Simulation summary

Within LDA, tetragonal MgSO4 (100) (I-4) (film thickness 5.2 Å) is found to have an IP of 8.24 eV.
Within PBEsol, orthorhombic Cu2SiSSe2 (100) (Cmc21) (film thickness 5.7 Å) is found to have an IP of 5.01 eV.
orthorhombic calcium platinum hydride CaPtH4 (100) (Immm) (film thickness 5.8 Å) was studied in HSE06, where its IP equals 5.55 eV.
monoclinic potassium vanadium bromide K2VBr6 (110) (C2/m) (film thickness 11.7 Å) was studied in r2SCAN+D3(BJ)-ATM, where its IP equals 6.29 eV.
Within HSE06, the (010) surface of YNbN2O (Pmc21) (6.2 Å film) is found to have an IP of 5.88 eV.
monoclinic strontium molybdenum oxide SrMoO4 (001) (P21/c) (film thickness 7.0 Å) was studied in r²SCAN, where its IP equals 7.53 eV.
Within HSE06, trigonal rubidium sodium rhodium chloride Rb2NaRhCl6 (10-10) (P-3m1) (film thickness 12.0 Å) is found to have an IP of 6.53 eV.
monoclinic magnesium silver chloride MgAgCl3 (001) (P21/m) (film thickness 17.7 Å) was studied in r²SCAN, where its IP equals 6.64 eV.
tetragonal niobium vanadium oxide NbVO5 (100) (P4/nmm) (film thickness 13.5 Å) was studied in PBEsol+U, where its IP equals 7.45 eV.
trigonal lutetium silver telluride LuAgTe2 (11-20) (P-3m1) (film thickness 10.6 Å) was studied in HSE06, where its IP equals 5.57 eV.
orthorhombic ErMnO3 (001) (film thickness 5.2 Å) was studied in TASK, where its IP equals 5.40 eV.
tetragonal Cs2PbCl2Br2 (001) (I4/mmm) (film thickness 8.9 Å) was studied in r²SCAN, where its IP equals 5.22 eV.
orthorhombic ordered Cd0.2Zn0.8S (100) (Imm2) (film thickness 7.7 Å) was studied in r²SCAN, where its IP equals 6.32 eV.
Within r2SCAN+D3(BJ), the (010) surface of LaY2ScO6 (Cm) (5.6 Å film) is found to have an IP of 4.22 eV.
trigonal Cd3S2Te (11-20) (P3m1) (film thickness 6.4 Å) was studied in PBEsol, where its IP equals 5.62 eV.
Within r²SCAN, an isolated sheet of monoclinic ZrPtSe2Te2 (Cm) (number of layers: 2) (remark: doubtful) is found to have an IP of 5.08 eV.
Within HSE06, tetragonal ordered In0.2Al0.8Sb (100) (I-4) (film thickness 14.8 Å) is found to have an IP of 4.93 eV.
Within PBEsol, rhombohedral HgZn4Se2Te3 (11-20) (R3m) (film thickness 8.5 Å) is found to have an IP of 5.28 eV.
An isolated sheet of 4H-CdBr2 (thickness 1 layer) was studied in r2SCAN+D3(BJ), where its IP equals 7.59 eV.
monoclinic strontium lanthanum silver selenide SrLaAgSe3 (100) (P21/m) (film thickness 22.9 Å) was studied in WC, where its IP equals 4.94 eV.
A slab model of the (11-20) surface of strontium bismuth iodide Sr2BiI (about 10 Å thick, orientation given in the ordered crystal's axes, with arsenic in place of the outermost bismuth) was studied in BLYP, where its IP equals 2.63 eV.
Te substituting for Cl in a sheet of ScOCl (1 in 8) was studied in mTASK (remark: doubtful), where its IP equals 6.61 eV.
orthorhombic intermetallic ScTaCo2Bi2 (100) (Pmn21) (film thickness 6.4 Å) was studied in HSE06, where its IP equals 4.24 eV.
rhombohedral GeSi6C (11-20) (R3m) (film thickness 3.7 Å) was studied in HSE06, where its IP equals 5.39 eV.
hexagonal cesium cobalt fluoride CsCoF3 (11-20) (P63/mmc) (film thickness 6.2 Å) was studied in r2SCAN+rVV10, where its IP equals 4.10 eV.
trigonal TiMo2SiC4 (11-20) (P3m1) (film thickness 8.3 Å) was studied in LDA, where its IP equals 4.52 eV.
Within revTPSS, rhombohedral potassium rhodium selenide KRhSe2 (11-20) (R-3m) (film thickness 9.6 Å) is found to have an IP of 3.62 eV.
Within PBEsol, tetragonal copper zirconium sulfide Cu4ZrS4 (001) (I-42m) (film thickness 21.4 Å) is found to have an IP of 5.81 eV.
The (11-20) surface of MgCd3SeTe3 (P3m1) (6.8 Å film) was studied in LDA, where its IP equals 5.73 eV.
Within TPSS, an isolated sheet of trigonal CdAt2 (P-3m1) (number of layers: 3) is found to have an IP of 5.77 eV.
Within r²SCAN, monoclinic ordered Cd0.25Zn0.75S (010) (Cm) (film thickness 3.9 Å) is found to have an IP of 6.51 eV.
Within PBEsol, tetragonal potassium thallium chloride KTlCl4 (001) (I41/a) (film thickness 11.3 Å) is found to have an IP of 7.66 eV.